Calculated properties

Within LAK on r²SCAN geometries, an In atom (bonded to 6 O; 3.55 Å from the defect) at an O vacancy holding one H (charge +1; as H on metal; the missing O was bonded to 1 In and 3 Zn; nearest metals Zn at 1.9 Å, Zn at 1.9 Å, Zn at 2.5 Å, In at 2.7 Å and In at 3.3 Å) in non-crystalline In-Zn oxide of metal composition In:Zn = 1:3 (remark: such values missed their lab check, which had only other elements; a learned potential made the glass; the structure isn't a minimum in HSE06) is found to have a ¹¹⁵In C_Q of 91 MHz. Within rev-vdW-DF2, scission of CH$_{2}$N* into HCN* and H* on the (011) face of IrSi terminated by Si (axes b < a < c) is found to have a C–H distance in the transition state, breaking bond of 1.55 Å, a modulus of the imaginary harmonic frequency of the transition structure on a rigid slab of 821 cm-1, a Bader charge on the adsorbate in the transition state (net) of -0.98 e and a ZPE difference between transition state and initial state of -0.14 eV. CF$_{3}$C(O)CC(O)O* → CF$_{3}$C(O)CCO* + O* on Cu(111) was studied in RPBE//rev-vdW-DF2, where its forward activation barrier from the adsorbed reactant equals 0.40 eV. PH$_{3}$ on bare C54-phase TiSi$_{2}$(001) (coverage 0.64 per nm², intact) was studied in rev-vdW-DF2 (remark: the thin slab distorts; the surface is metastable, as it has a lower form; at best metastable, as a reacted form is lower in r2SCAN+rVV10), where its shortest P_ads–Ti_surf bond distance equals 2.57 Å. Within DLPNO-CCSD(T)/CBS//B3LYP-D4 plus ωB97M-V/SMD solvation, the neutral aqueous hydrolysis of SiH(SiH$_{3}$)$_{2}$-H (a molecular model of silicon) at the Si–H bond (no further explicit waters, etchant at 1 mol/L, direct path with no adduct) (remark: this method missed its lab check; the change with temperature is unreliable) is found to have a log10(k$_{Eyring}$/s⁻¹) per bond at 80 °C in pure water of -16.4 and a log10(k$_{Eyring}$/s⁻¹) per bond at 160 °C in pure water of -11.8. An O atom (bonded to 4 In; 3.66 Å from the defect) at interstitial H (charge +1; as a hydroxyl; nearest metals Ga at 2.5 Å, Zn at 2.6 Å, In at 2.7 Å, Zn at 2.8 Å and In at 3.0 Å) in amorphous In-Ga-Zn oxide (In:Ga:Zn = 2:1:1) was studied in r2SCAN meta-GGA (remark: such values missed their lab check; a learned potential made the glass; includes a lasting rearrangement of the glass), where its ¹⁷O QCC (C_Q) equals 3.21 MHz and its quadrupolar asymmetry equals 0.89. Within r²SCAN+rVV10, one Nb atom on free-standing graphene with a trivacancy (at the transition state for passing through) is found to have an atom–sheet distance, measured from the sheet's mid-plane of 0.01 Å, a Bader charge of Nb of 1.74 e, a Hirshfeld atomic spin moment, Nb of 0.87 Bohr magnetons, a net spin moment of 1 Bohr magnetons, a minimum Nb–C distance of 2.03 Å and a deformation energy of the sheet of 2.45 eV. an unsupported 8-cation-layer ZrO$_{2}$ (100) slab cleaved from the tetragonal P42/nmc phase (indexed on a 3.6 × 3.6 × 5.2 Å cell, with 3 H2O taken up on each face per 37 Å² cell) was studied in r²SCAN on r²SCAN+rVV10 geometries (remark: the same calculation in r2SCAN+rVV10 missed its lab check), where its surface energy γ (mean of both faces, relative to the crystal and free H2O at 0 K) equals -0.2 J m-2. the reaction NH* + O* → OH* + N* on Si-terminated NiSi$_{2}$(111) was studied in harmonic transition-state theory on r²SCAN+rVV10//rev-vdW-DF2 (remark: the same calculation in rev-vdW-DF2 missed its lab check on barriers; a lower minimum lies just before the saddle), where its log10 of the forward reaction rate per site in s⁻¹ at unit coverages and 200 °C equals 13.0, its log10 of the forward reaction rate per site in s⁻¹ at unit coverages and 300 °C equals 13.1 and its log10 of the forward reaction rate per site in s⁻¹ at unit coverages and 400 °C equals 13.1. Within r²SCAN on HSE06 geometries, Sb on the N site (SbN) in gallium mononitride (charge +2, spin 1, about C1 symmetry, nucleus: N with 4 Ga at 1.91 to 1.98 Å, 3.17 Å from the atom with the most spin) (remark: the ground state is unsure) is found to have a ¹⁴N nuclear quadrupole coupling constant of 0.71 MHz and a spin-up minus spin-down electron count in the atom's Voronoi cell of 0.096 electrons. Within ωB97M-V//ωB97X-D3(BJ), the gas-phase dissociation ScCl2(OEt)⁺ → ScCl2 + OEt⁺ (rearranged) (remark: not checked against measurements; unsure, as CCSD(T) disagrees) is found to have a D(0 K) of 1.40 eV. gaseous HfCl2(OEt) (name: dichloro(ethoxo)hafnium) was studied in ωB97M-V//ωB97X-D3(BJ) (remark: not checked against measurements), where its VIE equals 7.31 eV, its adiabatic ionization energy equals 7.03 eV, its vertical EA equals 0.89 eV, its AEA equals 0.94 eV and its vertical detachment energy of the anion equals 1.03 eV.